First-principles data

At the r²SCAN level, tetragonal Nb4PtSiSb2(2 1 1) in I4/mcm shows a work function of 3.86 eV.
According to r²SCAN, tetragonal BaRe2P2(0 0 1) in I4/mmm has a work function of 1.25 eV.
At the PBE level, orthorhombic Ba2BiSb2(0 1 1) in Immm shows a work function of 3.24 eV.
At the r2SCAN+rVV10 level, the (001) surface of ZrGeTe in I4/mmm shows a work function of 4.92 eV.
According to r²SCAN, tetragonal LaIrZnSnSi(0 0 1) in P4/nmm has a work function of 4.11 eV.
According to r²SCAN, orthorhombic NiPtSi(2 1 0) in Pnma (NSP calculation) has a work function of 5.13 eV.
At the r²SCAN level, the (112) surface of HT-TiPtGe in Pnma shows a work function of 4.64 eV.
According to r2SCAN+rVV10, hexagonal BaAuBi(0001) in P-6m2 has a work function of 1.48 eV.
According to r2SCAN+rVV10, the (103) surface of LaRh2Si2 in I4/mmm has a work function of 3.75 eV.
At the PBE level, the (10-17) surface of CeThN2 in R-3m shows a work function of 2.23 eV.
At the r²SCAN level, tetragonal BaPt2Al2(1 1 2) in I4/mmm shows a work function of 3.28 eV.
At the PBE level, the (10-17) surface of Th2CN in R-3m shows a work function of 2.25 eV.